Simulation summary

With r²SCAN, we obtain for Ti3VC4 (Pm-3m, No. 221) a shear modulus of 205 GPa and an E of 494 GPa.
With HSE, we obtain for Ac6WO12 (R-3, No. 148) a theoretical bandgap energy of 4.43 eV.
Calculations on W2NiPt3 (Pm, No. 6) with r²SCAN yield a ΔEf of -0.27 eV per atom.
Calculations on Pd7PtIn2Al2 (Pmm2, No. 25) with r2SCAN+rVV10 yield a shear modulus of 57 GPa and an E of 154 GPa.
Calculations on MgSc2Ga2O7 (P63mc) with r²SCAN yield a ΔEf of -2.95 eV per atom.
With r²SCAN, we obtain for the (0001) surface of Hf3CO4 (R-3m, No. 166) an E_surf of 0.72 J/m^2.
Calculations on CaY2C6 (I4/mmm, No. 139) with r²SCAN yield a crystallographic density Dx of 3.72 g/cm3, an energy relative to competing phases of 76 meV/atom, a cohesive energy of the solid of 6.50 eV per atom and an electronic density of states at the Fermi level N(EF) of 0.21 per eV per atom.
With r²SCAN, we obtain for pyrochlore-type Sr2Bi2O7 a crystallographic density Dx of 6.98 g/cm3, an energy relative to competing phases of 35 meV/atom, a cohesive energy of the solid of 4.39 eV per atom and an electronic density of states at the Fermi level N(EF) of 0.16 per eV per atom.